Simulation summary

B2 iron monoaluminide, -1% biaxial strain in the (001) plane by CHGNet 0.3.0 (machine-learned potential) => E_strained − E_unstrained 1.175 meV/atom, mean in-plane stress (negative in compression) -1.465 GPa
InGaAlP3 in Imm2, +2% biaxial strain in the (001) plane by GGA-PBE => E_strained − E_unstrained 5.972 meV/atom, mean in-plane stress (negative in compression) 2.112 GPa
trigonal Si₂GeSn in P3m1, -0.8% uniaxial strain along [11-20] by GFN1-xTB (tight binding) => E_strained − E_unstrained 0.420 meV/atom, applied uniaxial stress (σ > 0 for tension) -0.609 GPa
trigonal Sc₂Ge₂Te₅ in P3̄m1, +1.6% biaxial strain in the (10-10) plane, other dimensions held by DFT-LDA => E_strained − E_unstrained 3.765 meV/atom, mean in-plane stress (negative in compression) 1.288 GPa
Al6N3PAs2 in Cm, -1.5% uniaxial strain along [001] by PET-OMAD-S (machine-learned potential) => E_strained − E_unstrained 1.405 meV/atom, applied uniaxial stress (σ > 0 for tension) -1.919 GPa
monoclinic molybdenum sulfide selenide (MoSeS) in C2/m, +2% biaxial strain in the (100) plane, other dimensions held by SevenNet-0+D3(BJ) (machine-learned potential) => E_strained − E_unstrained 11.06 meV/atom, mean in-plane stress (negative in compression) 4.487 GPa
tetragonal GeSiO₄ in I4̄, +1.5% biaxial strain in the (110) plane, other dimensions held by GGA-PBE => E_strained − E_unstrained 1.443 meV/atom, mean in-plane stress (negative in compression) 1.190 GPa
NbTiMoN3 in Amm2, -0.8% biaxial strain in the (001) plane by PET-OMat-S (machine-learned potential) => E_strained − E_unstrained 3.091 meV/atom, mean in-plane stress (negative in compression) -5.968 GPa
trigonal In₂GaN₃ in P3m1, +1.5% shear strain between [1-100] and [0001] by PET-MAD-S 1.6 (machine-learned potential) => E_strained − E_unstrained 0.564 meV/atom, tangential stress 0.832 GPa
tetragonal LuNi₄P₂ in P4₂/mnm, +0.75% biaxial strain in the (100) plane by MACE-MPA-0 (machine-learned potential) => E_strained − E_unstrained 1.094 meV/atom, mean in-plane stress (negative in compression) 1.825 GPa
zinc-blende SiSn, +2% uniaxial strain along [111], other dimensions held by GFN1-xTB (tight binding) => E_strained − E_unstrained 3.547 meV/atom, applied uniaxial stress (σ > 0 for tension) 2.066 GPa
SiGe in Pmna, -1% biaxial strain in the (001) plane by r²SCAN => E_strained − E_unstrained 2.354 meV/atom, mean in-plane stress (negative in compression) -1.687 GPa
monoclinic zinc metasilicate (ZnSiO₃) in Cm, -2% biaxial strain in the (001) plane by GGA-PBEsol => E_strained − E_unstrained 8.023 meV/atom, mean in-plane stress (negative in compression) -6.254 GPa
ZrTi4V2N7 in R3m, +1% biaxial strain in the (0001) plane by PET-OMat-S (machine-learned potential) => E_strained − E_unstrained 2.541 meV/atom, mean in-plane stress (negative in compression) 4.026 GPa
GeSi4 in R-3m, +5.4% shear strain between [11-20] and [1-100] by Tersoff (force field) => E_strained − E_unstrained 10.86 meV/atom, tangential stress 3.120 GPa
orthorhombic CaMnSnO₄ in Imma, +2% uniaxial strain along [100] by MACE-MPA-0 (machine-learned potential) => E_strained − E_unstrained 1.994 meV/atom, applied uniaxial stress (σ > 0 for tension) 2.225 GPa
TaNbC in P3m1, +4.5% biaxial strain in the (10-10) plane, other dimensions held by PET-OMat-S (machine-learned potential) => E_strained − E_unstrained 86.12 meV/atom, mean in-plane stress (negative in compression) 19.65 GPa
rhombohedral ScBiMn₂O₆ in R3, +3.6% uniaxial strain along [0001], other dimensions held by MACE-MPA-0 (machine-learned potential) => E_strained − E_unstrained 8.589 meV/atom, applied uniaxial stress (σ > 0 for tension) 5.788 GPa
HfZr2NbO8 in I-4, -3% uniaxial strain along [001] by GGA-PBE => E_strained − E_unstrained 8.954 meV/atom, applied uniaxial stress (σ > 0 for tension) -8.329 GPa
monoclinic AlIn₂GaN₄ in Cm, +1.5% shear strain between [010] and [100] by PET-MAD-S 1.6+D3(BJ) (machine-learned potential) => E_strained − E_unstrained 0.726 meV/atom, tangential stress 1.162 GPa
trigonal SrZn₂Sb₂ in P3̄m1, +1.5% uniaxial strain along [11-20] by r²SCAN => E_strained − E_unstrained 1.168 meV/atom, applied uniaxial stress (σ > 0 for tension) 1.195 GPa
Mg3Ag13 in P4mm, -3% biaxial strain in the (001) plane, other dimensions held by EAM (force field) => E_strained − E_unstrained 20.90 meV/atom, mean in-plane stress (negative in compression) -6.892 GPa
tetragonal ZrAl in P4/mmm, -0.8% uniaxial strain along [001] by EAM (force field) => E_strained − E_unstrained 0.087 meV/atom, applied uniaxial stress (σ > 0 for tension) -0.162 GPa
B2NP in Cm, -2.4% uniaxial strain along [001] by PBE+D3(BJ) => E_strained − E_unstrained 7.086 meV/atom, applied uniaxial stress (σ > 0 for tension) -9.488 GPa